ZrTi2Re8Al [P3m1] by PBEsol -> mean atomic volume 16.1 A^3/atom
LaFAt2 [R3m], sheet, 3 layers by LDA (remark: doubtful: the result may have an error that comes from the set-up or the analysis) -> electron affinity (EA) 3.90 eV
FeRu₃Sc₄ [I4/mmm, #139], (100) facet, d_slab = 4.5 Å by HSE06 -> calculated energy band gap 0.00 eV
wurtzite-derived zinc titanium nitride, (010) facet, d_slab = 13.0 Å by PBEsol+DMFT -> maximum dynamically screened moment of a d shell in the paramagnetic state 0.025 μB, max. instantaneous d moment 1.357 μB
MoW₂Nb [F4̄3m, #216] by PBEsol -> D(E) averaged from about 0.4 eV below to about 0.4 eV above E_F 0.480 states/eV per atom
Pt₅Cr [P4/mmm, #123] by PET-OMat-S (machine-learned potential) -> mean atomic volume 14.9 A^3/atom
SnZr₄ [Imma, #74], substitutional yttrium on the zirconium site (11-fold site), 12.5% Y-doped by PBEsol -> D(E) averaged from about 0.4 eV below to about 0.4 eV above E_F 1.137 states/eV per atom
AlGaZn₂Ca, film with its surfaces parallel to the (100) planes, ~10 Å slab cut parallel to {100} of the tetragonal parent structure, with Sn occupying the outermost Al sites by r2SCAN -> calculated energy band gap 0.00 eV
Al₂SbP [P4̄m2, #115] by optB88-vdW -> shear modulus (VRH average) 36.54 GPa, E_Hill 91.63 GPa, AlP–AlSb mixing energy (F4̄3m endmembers as reference) 73.97 meV per atom, Poisson's ratio (Hill) 0.254, longitudinal sound velocity v_l (polycrystalline) 5.749 km s⁻¹, polycrystalline transverse sound velocity 3.301 km s⁻¹
Ga₂Au₂ScY, film with its surfaces parallel to the (112̄0) planes, roughly 9 Å in thickness, outermost Au sites occupied by Hg by HISS+SOC -> electron work function 4.62 eV
Ga₃N₂As [P3m1, #156] by r2SCAN -> a-axis lattice constant 3.440 Å, c 17.17 Å
β-Nb2C [P-31m], N substituting for C (site 2 of 2), 1 in 9 by rVV10 -> D(E) averaged from about 0.4 eV below to about 0.4 eV above E_F 0.455 states/eV per atom